Calculated properties

HSE06 gives SbGa2Al3As6 (P3m1) an average volume per atom of 24 Å³ per atom.
PBEsol predicts that Y2Fe2CSi2 (C2/m) (at 6 GPa) (remark: without LO-TO splitting) has a highest phonon wavenumber at q = 0 (without LO–TO splitting) of 905 cm^-1.
HISS predicts that Cd3GeI8 (R-3m) (+1% biaxial strain in the (0001) plane) has a calculated band gap of 2.8 eV.
Stillinger-Weber (force field) gives Cd4HgTe5 (I-4) an elastic stiffness constant C44 of 22.24 GPa, a Hill-averaged Poisson ratio of 0.308, a polycrystalline longitudinal elastic wave velocity vl of 3.273 km/s, a vt (polycrystal) of 1.724 km/s and a Debye characteristic temperature from elastic data of 177.2 K.
r2SCAN+D3(BJ) predicts that SnMoS4 (Pm) has a mean distance between the tin site and the 6 closest atoms of 2.630 Å.
PET-OMAD-S (machine-learned potential) gives NbVW2 (F-43m) an average volume per atom of 15 Å³ per atom.
LDA gives TiNb2Si2C5 (P3m1) a density of states within about 0.2 eV of the Fermi energy of 0.378 states/eV per atom.
r²SCAN gives Ni2AuCd (P4/mmm) an average volume per atom of 14 Å³ per atom.
HSE06 gives Ba2SrCaS4 (P2/m) (+1.5% uniaxial strain along [100]) a lattice parameter along the a axis of 7.624 Å, a lattice constant b of 4.324 Å, a c lattice constant of 7.514 Å, a volumetric mass density of 3.775 g/cm^3, a mean nearest-neighbor separation of 3.027 Å and a d_min(S–first shell) of 2.969 Å.
r²SCAN gives PtAl5 (P-3m1) an average volume per atom of 16 Å³ per atom.
WC gives WTaNb2C2 (P3m1) (remark: doubtful: it includes the strain energy of another functional's geometry) an enthalpy of formation of -0.5 eV atom⁻¹.
PBEsol gives YRhAu2 (I4/mmm) an elastic stiffness constant C13 of 116.3 GPa, an elastic stiffness constant C33 of 208.0 GPa, an elastic stiffness constant C44 of 73.02 GPa, a free-carrier plasma energy averaged over all directions of 3.419 eV, a Drude plasma frequency for light polarized in the basal plane of 3.085 eV and an ωp ∥ c of 4.005 eV.
PET-OMat-S (machine-learned potential) gives CdAs2 (cadmium diarsenide) (I4122) (-0.75% uniaxial strain along [110]) a frequency of the lowest Γ-point optical mode (negative values denote imaginary frequencies) of 45.59 cm^-1.
PBEsol predicts that In2Ga2AsSbP2 (Pm) (at 2 GPa) (remark: without LO-TO splitting) has a highest phonon wavenumber at q = 0 (without LO–TO splitting) of 368 cm^-1.
PET-OMat-S (machine-learned potential) gives Sc3InN4 (I4/mmm) a frequency of the lowest Γ-point optical mode (negative values denote imaginary frequencies) of 170.6 cm^-1, a mean phonon thermal conductivity κph at a temperature of 300 K of 13.60 W/(m·K), a phonon thermal conductivity perpendicular to the c-axis at 300 K of 14.22 W/(m·K), a lattice thermal conductivity in the c direction at 300 K of 12.37 W/(m·K) and a mean κ_lat of the monoisotopic crystal at T = 300 K of 13.61 W/(m·K).
PBEsol0 gives CdAlSbSe (R3m) (-3.6% biaxial strain in the (0001) plane, other dimensions held) a calculated smallest direct gap of 1.786 eV.